Relaxed structures from a DFT study of one impact of a neutral 25 eV Ar atom on Si(100)-(2×1), with one Cl on each dimer atom, after 3.4 exchanges per nm² of Cl for F; incident along the normal, aimed at a point 0.1 Å from the highest Si atom, on a line that passes 0.58 Å from F 1.5 Å above the top and 0.10 Å from Si at the top

They can include metastable forms, forms that only their symmetry keeps from distorting, and reference structures, such as a clean host or a free molecule. Many lattices were held, and may come from another functional. Learned potentials proposed many of the starting structures, and made any amorphous part.

A slab after an impact (8 Cl, 8 F, 32 H and 144 Si atoms), relaxed in r2SCAN with the first 64 atoms held:
192
Lattice="10.8715 10.8715 0 -10.8715 10.8715 0 0 0 27.6" pbc="T T F"
H 0.805 0.805 2.004
H 1.913 1.913 2.004
H -1.914 3.522 2
H 3.523 3.523 2.004
H -0.804 4.632 2
H 4.63 4.63 2.004
H -4.63 6.241 2.004
H 0.804 6.24 2
H 6.241 6.241 2.004
H -3.523 7.348 2.004
H 1.914 7.35 2
H 7.348 7.348 2.004
H -7.35 8.958 2
H -1.913 8.959 2.004
H 3.522 8.958 2
H 8.959 8.959 2.004
H -6.24 10.068 2
H -0.805 10.066 2.004
H 4.632 10.068 2
H 10.066 10.066 2.004
H -4.632 11.675 2
H 0.805 11.677 2.004
H 6.24 11.675 2
H -3.522 12.786 2
H 1.913 12.784 2.004
H 7.35 12.786 2
H -1.914 14.393 2
H 3.523 14.395 2.004
H -0.804 15.503 2
H 4.63 15.502 2.004
H 0.804 17.111 2
H 1.914 18.221 2
Si 0 0 2.927
Si -2.718 2.718 2.927
Si 2.718 2.718 2.927
Si -5.436 5.436 2.927
Si 0 5.436 2.927
Si 5.436 5.436 2.927
Si -8.154 8.154 2.927
Si -2.718 8.154 2.927
Si 2.718 8.154 2.927
Si 8.154 8.154 2.927
Si -5.436 10.872 2.927
Si 0 10.872 2.927
Si 5.436 10.872 2.927
Si -2.718 13.589 2.927
Si 2.718 13.589 2.927
Si 0 16.307 2.927
Si -1.359 1.359 4.286
Si -4.077 4.077 4.286
Si 1.359 4.077 4.286
Si -6.795 6.795 4.286
Si -1.359 6.795 4.286
Si 4.077 6.795 4.286
Si -9.513 9.513 4.286
Si -4.077 9.513 4.286
Si 1.359 9.513 4.286
Si 6.795 9.513 4.286
Si -6.795 12.231 4.286
Si -1.359 12.231 4.286
Si 4.077 12.231 4.286
Si -4.077 14.948 4.286
Si 1.359 14.948 4.286
Si -1.359 17.666 4.286
Si -2.72 5.432 5.632
Si 0.012 8.146 5.614
Si -5.439 8.155 5.648
Si -8.157 10.871 5.632
Si -2.719 10.88 5.639
Si 2.723 10.867 5.622
Si -5.461 13.632 5.594
Si 5.436 13.588 5.627
Si -2.718 16.31 5.622
Si -0.001 19.025 5.626
Si -0.003 2.716 5.656
Si 2.709 5.436 5.659
Si 5.436 8.15 5.652
Si 8.154 10.867 5.655
Si 0 13.589 5.655
Si 2.719 16.309 5.658
Si -4.07 12.335 6.915
Si -1.385 4.081 7.004
Si -4.081 6.778 6.996
Si 1.328 6.8 7.006
Si -6.797 9.528 6.998
Si -1.318 9.513 6.964
Si 4.054 9.515 6.993
Si -9.509 12.205 7.003
Si 1.379 12.211 6.986
Si 6.769 12.234 6.993
Si -6.799 14.929 7.009
Si 4.094 14.935 7
Si -1.361 14.982 6.989
Si -4.066 17.643 6.993
Si 1.354 17.693 6.998
Si -1.349 20.357 6.998
Si -5.455 11.022 8.236
Si -2.636 8.094 8.306
Si 5.402 10.882 8.347
Si -2.744 13.648 8.341
Si 2.744 13.554 8.349
Si -5.419 16.281 8.346
Si -0.037 5.444 8.364
Si -8.189 8.199 8.378
Si 2.688 8.166 8.35
Si 0.045 10.835 8.351
Si -8.145 13.546 8.369
Si 8.115 13.595 8.352
Si -0.023 16.349 8.356
Si 5.467 16.267 8.381
Si -2.7 18.988 8.352
Si 0.012 21.705 8.357
Si -3.798 9.816 9.309
Si 1.352 4.067 9.646
Si 4.067 6.784 9.626
Si 6.787 9.501 9.626
Si 9.504 12.221 9.628
Si -1.324 12.27 9.587
Si 1.331 14.92 9.614
Si 3.968 17.569 9.633
Si -1.367 6.779 9.819
Si 1.349 9.479 9.8
Si -6.8 12.209 9.815
Si 4.059 12.206 9.784
Si -4.099 14.946 9.788
Si 6.79 14.919 9.811
Si -1.374 17.657 9.801
Si 1.337 20.382 9.819
F -5.032 9.04 10.297
Si 5.422 8.147 10.942
Si 8.142 10.864 10.942
Si -0.042 2.73 10.952
Si 2.696 5.452 10.958
Si -2.64 10.932 10.952
Si -0.01 13.594 10.961
Si 2.642 16.237 10.996
Si -2.713 5.388 11.205
Si 0.024 8.095 11.207
Si 2.708 10.841 11.177
Si -8.2 10.867 11.232
Si -5.481 13.612 11.185
Si 5.412 13.555 11.179
Si -2.746 16.3 11.186
Si -0.03 19.02 11.204
Si -5.821 7.847 11.311
Si 1.259 1.472 12.443
Si 3.952 4.143 12.447
Si 6.702 6.849 12.431
Si 4.122 9.423 12.437
Si -1.435 9.517 12.41
Si 9.43 9.59 12.449
Si -4.071 12.14 12.378
Si 1.258 12.245 12.412
Si 6.845 12.155 12.425
Si -1.35 14.851 12.437
Si 3.967 14.942 12.444
Si -1.203 4.074 12.476
Si 1.357 6.61 12.49
Si -4.168 6.742 12.521
Si 1.354 17.557 12.457
Si -6.919 9.423 12.656
Si -0.557 0.559 13.626
Si -2.249 2.282 13.589
Si 4.896 5.936 13.631
Si 3.16 7.628 13.618
Si -3.26 8.628 13.617
Si 7.635 8.642 13.628
Si -4.956 10.345 13.635
Si 5.926 10.353 13.637
Si -0.55 11.337 13.62
Si -2.275 13.035 13.616
Si 2.163 14.028 13.644
Si 2.095 3.32 13.655
Si 0.456 15.745 13.653
Si 4.853 16.72 13.703
Si 3.096 18.425 13.786
Si 0.391 5.02 13.968
F 5.299 5.563 15.144
F -0.146 10.99 15.137
F 5.561 10.737 15.155
F -5.175 10.835 15.15
F 10.634 11.106 15.17
F 0.125 16.159 15.171
F 5.181 16.308 15.216
Cl -8.077 13.486 15.49
Cl 8.082 13.619 15.531
Cl -2.736 8.193 15.563
Cl 2.704 8.179 15.559
Cl -2.776 13.533 15.552
Cl 2.662 13.514 15.577
Cl -2.729 18.997 15.562
Cl 2.586 18.707 15.758
